Q: What does r2SCAN give for zinc blende AlN with P on 4.17% of the anion sites (stress-free, Al48P2N46 cell) (remark: not checked against measurements)?
A: The relative energy (wurtzite phase = 0) is 53.3 meV per formula unit.

Task: estimate the RPBE//rev-vdW-DF2 result for the reaction HCOOH* → CHOH* + O* on Ru(10-15) precovered with 1.8 acac per nm² (1.69 nm² cell, acac: acetylacetonate) (remark: the barrier may be far too high, as the path may not begin at the reactant's lowest pose; the barrier may be too low, as DFT didn't follow the whole path; the clean surface was searched harder than the layer; the clean surface's value is doubtful; the clean surface's cell may differ in width).
Answer: ΔE_TS relative to the clean surface (gas-phase reference for both) 0.32 eV

Q: What does r2SCAN give for an In atom (with a share of the trapped electrons; neighbours O at 2.16, 2.17 and 2.19 Å; nearest metal Zn at 2.62 Å; 4.66 Å from the defect) at interstitial H (charge -1; as a hydroxyl; nearest metals Zn at 2.1 Å, Zn at 2.3 Å, Zn at 2.4 Å, In at 2.5 Å and In at 2.7 Å) in amorphous In-Ga-Zn oxide (In:Ga:Zn = 2:1:3) (remark: such values missed their lab check, which had only other elements; a learned potential made the glass; the structure isn't a minimum in HSE06; metals trap two of the electrons, and in HSE06 such forms are almost never as stable as charge +1; includes a lasting rearrangement of the glass)?
A: The QCC C_Q for In-115 is -305 MHz and the EFG asymmetry parameter η is 0.37.

Q: What does RPBE//rev-vdW-DF2 give for Al(CH3)I2* → Al(CH3)I* + I* on Mo(110)?
A: The TS energy vs. gas-phase reactant is -2.59 eV.

Task: estimate the TASK on r2SCAN+rVV10 geometries result for 2H-MoSe2 (P63/mmc) with 6.25% of the Se atoms replaced by Sb (2.0×10²¹ cm⁻³) (bulk layered crystal, periodic array of neutral dopants, at the undoped r2SCAN+rVV10 lattice, no spin-orbit coupling) (remark: not checked against measurements).
Answer: undoped-host energy of the conduction valley 0.25 of the way from K toward H, measured from the CBM 0.032 eV, change upon doping in the energy offset from the CBM of the conduction valley at fractional position 0.25 on the path from K to H 0.083 eV and undoped-host depth of the valence-band extremum at K below the valence-band edge 0.330 eV

Q: What does r2SCAN+rVV10//rev-vdW-DF2 give for the elementary step *AlH(acac) → *AlH + *acac on the Al/Ru termination of RuAl(110) (acac: acetylacetonate) (remark: the same calculation in rev-vdW-DF2 missed its lab check; DFT didn't follow the whole path; the slab's lower magnetic state isn't used)?
A: The E_a from the adsorbed reactant is 1.64 eV.

Q: What does PBEsol give for the band of the symmetric W-C stretch of C bonded to O and three W (one mode per cell) at the reacting site after the step Mo(CO)6 → Mo(CO)5* + CO* on bare W(110) (1.1 nm² cell) (remark: the product may have lower forms)?
A: The mean length of the bonds involved in the stretch is 2.087 Å.

Q: What does HSE06 on r2SCAN geometries give for an O atom (bonded to 2 Ga and 2 Zn at 1.85 to 2.21 Å) in amorphous gallium-zinc oxide (1:1 Ga:Zn) (defect-free, quenched sample 7) (remark: such values missed their lab check; a learned potential made the glass)?
A: The NQCC C_Q for ¹⁷O is 3.96 MHz.